DFT results

Tetrakis(dimethylamido)hafnium adsorbed on a full inhibitor layer of 1,2,4-triazole (bound by triazole → C2H3N3*; 3.8 per nm²), less one molecule per cell, on bare Ru(0001) slab (supercell area of 1.57 nm²) was studied in r²SCAN+rVV10 (remark: it binds more strongly between the inhibitors), where its minimum H(molecule)–Ru(surface) distance equals 2.79 Å, its height of the precursor's Hf relative to the undisturbed layer's topmost non-H atom equals 3.0 Å and its Bader charge of the adsorbate equals -0.01 e.